DFT results

1. Zr6ON (R-3), (0001) surface, ending in O over 3 Zr and, on the other side, ending in 3 Zr over N: DFT-r2SCAN mean surface energy 1.86 J/m², mean tensile surface stress averaged over directions 1.0 N/m
2. BiIn2Te4 (P4/nnc), (110)-oriented surface, terminated by a half layer of Bi, with Te beneath: r2SCAN+rVV10 outer atoms move out from slab middle (Bi) -0.56 Å
3. SrRuO3 (C2/m), (31-2)-oriented surface, SrRuO3-terminated, with SrRuO3 beneath, from the bulk band edges: DFT-HSE06 ionization energy 4.6 eV
4. Hf2Cd (I4/mmm), (101)-oriented surface, terminated by a half layer of Cd, with Hf beneath: DFT-r2SCAN outer atoms move out from slab middle (Cd) -0.11 Å
5. TaB (Cmcm), (010)-oriented surface, Ta-terminated, with B beneath: DFT-r2SCAN surface energy 4.1 J/m2
6. Mo(S0.7425Te0.2575)2 (R3m), disordered solid solution: DFT-HSE06 gaps to the conduction edge at other points (near k = (0.33, 0.33, 0)) 1.50 eV, gaps to the conduction edge at other points (near k = (0.34, 0.33, 0.5)) 1.52 eV
7. La6Mg23C (Fm-3m), (110) surface, ending in La2Mg11C over 2 Mg and, on the other side, ending in 2 Mg over 2 La: DFT-r2SCAN mean surface energy 0.87 J/m², mean tensile surface stress averaged over directions 0.4 N/m
8. Ca8AsP3I4 (R-3m), Pr_Ca defect, site 6c at 0 0 0.27: r2SCAN+rVV10 with HSE06 band edges (remark: further charges may be stable) unpaired electrons outside 4f shells (charge +1) 0.00, unpaired electrons outside 4f shells (charge 0) 1